## ruthenium metal (Ru) (P6_3/mmc), P_Ru at the prismatic ⟨a⟩ edge dislocation, b = 1/3⟨11-20⟩, line direction [0001], slip plane (1-100), one defect per 8.5 Å of dislocation line
DFT-PBEsol results
nearest-neighbor distance of P in the bulk: 2.61 Å
net charge on the phosphorus atom from Löwdin population analysis, in the bulk: -0.14 e

## aluminium (Al) (Fm-3m), substitutional P on the Al site at the 1/2⟨110⟩ 60° dislocation, slip vector 1/2⟨110⟩ on (111), line sense along ⟨110⟩, one defect per 8.5 Å of dislocation length
DFT-PBEsol results
nearest-neighbor distance of P in the bulk: 2.74 Å
net charge on the phosphorus atom from Löwdin population analysis, in the bulk: -0.02 e

## tantalum metal (Ta) (Im-3m), P solute substituting for Ta at the screw dislocation with Burgers vector 1/2⟨111⟩, Burgers vector b = 1/2⟨111⟩, ξ = ⟨111⟩, linear defect density of 1 per 8.5 Å
DFT-PBEsol results
nearest-neighbor distance of P in the bulk: 2.74 Å
net charge on the phosphorus atom from Löwdin population analysis, in the bulk: -0.18 e

## wolfram (W) (Im-3m), P_W at the 71° mixed 1/2⟨111⟩ dislocation, slip vector 1/2⟨111⟩ on (110), line sense along ⟨111⟩, one defect per 8.2 Å of dislocation length
DFT-PBEsol results
P nearest-neighbour distance at the dislocation core: 2.38 Å
Löwdin atomic charge of P at the dislocation core: -0.04 e
separation between the most favourable binding site and the centre of the dislocation core: 1.3 Å
excess Voronoi cell volume at its preferred segregation site in the solute-free core: -3.1 %

## molybdenum (Mo) (Im-3m), P_Mo at the 71° mixed 1/2⟨111⟩ dislocation, slip vector 1/2⟨111⟩ on (110), line sense along ⟨111⟩, one defect per 8.1 Å of dislocation length
DFT-PBEsol results
nearest-neighbor distance of P in the bulk: 2.69 Å
net charge on the phosphorus atom from Löwdin population analysis, in the bulk: -0.19 e